Calculated properties

formula & space group & experiment & theory & result \\
\hline
tetragonal tin(IV) selenide & I$\bar{4}$2d, #122 & SnSe2 (P-3m1): refractive index = 3.26 (in the basal plane), refractive index = 2.88 (along c) & r²SCAN+rVV10 shifted to the HSE06 gap & ordinary index n$_o$ at 589 nm (E ⊥ c) 3.09; refractive index at 589 nm for light polarized along c 3.16 \\
trigonal VPuNaF$_6$ & P$\bar{3}$1c, #163 & - & r²SCAN+U shifted to the HSE06 gap & ordinary index n$_o$ at 589 nm (E ⊥ c) 1.63; refractive index at 589 nm for light polarized along c 1.66 \\
tetragonal Gd$_2$Ba$_3$O$_5$Br$_2$ & I4/mmm, #139 & - & r²SCAN shifted to the HSE06 gap & ordinary index n$_o$ at 589 nm (E ⊥ c) 1.95; refractive index at 589 nm for light polarized along c 1.96 \\
KTcH2F8 & P-1 & - & r²SCAN+rVV10 shifted to the HSE06 gap & index of refraction at 589 nm for light polarized 31° from the c-axis 1.52; n(589 nm) at 51° from the a axis 1.64; index of refraction at 589 nm along a principal axis tilted 26° from b 1.76 \\